Computed values

According to ωB97M-V//ωB97X-D3(BJ), the gas-phase dissociative ionization e⁻ + CoCl2(SMe2) → CoCl(SMe2)⁺ + Cl + 2 e⁻ (remark: not checked against measurements) has a thermochemical threshold at 0 K of 10.94 eV.
At the B2GP-PLYP-D3(BJ)//ωB97X-D3(BJ) level, the gas-phase dissociative electron attachment e⁻ + TiCpCl3 → TiCl3 + Cp⁻ (remark: not checked against measurements) shows a thermochemical threshold at 0 K of 1.68 eV.
According to B2GP-PLYP-D3(BJ)//ωB97X-D3(BJ), the gas-phase dissociative electron attachment e⁻ + GeMe2(tBu) → GeMe(tBu)⁻ + CH3 (remark: not checked against measurements) has a thermochemical threshold at 0 K of 1.42 eV.
According to ωB97M-V//ωB97X-D3(BJ), the dissociative attachment process e + CFCl2 → F + CCl2⁻ in the gas phase (remark: not checked against measurements) has a thermochemical threshold at 0 K of 2.62 eV.
According to B2GP-PLYP-D3(BJ)//ωB97X-D3(BJ), the gas-phase dissociative electron attachment e⁻ + SnMe3(OCH2CF3) → SnMe2(OCH2CF3)⁻ + CH3 (remark: not checked against measurements) has a thermochemical threshold at 0 K of 0.60 eV.
At the r2SCAN-D4//ωB97X-D3(BJ) level, the dissociative (e,2e) reaction of gas-phase BClBr2 leading to neutral BClBr and the Br⁺ ion (remark: not checked against measurements) shows a thermochemical threshold at 0 K of 15.96 eV.
At the B2GP-PLYP-D3(BJ)//ωB97X-D3(BJ) level, the gas-phase dissociative ionization e⁻ + NMe2Pr → CH2NMe2⁺ + C2H5 + 2 e⁻ (parent molecule: N,N-dimethylpropylamine) (remark: this method's mean absolute error is over its lab check's limit) shows a thermochemical threshold at 0 K of 8.72 eV.
According to B2GP-PLYP-D3(BJ)//ωB97X-D3(BJ), the reaction SnO(OH)(g) + e⁻ → Sn(OH)(g) + O⁻(g) (remark: not checked against measurements) has a thermochemical threshold at 0 K of 2.08 eV.